DFT results

With DFT-r2SCAN, we obtain for NaCdAsO4 (space group #82) a total (electronic + ionic) dielectric constant of 5.6.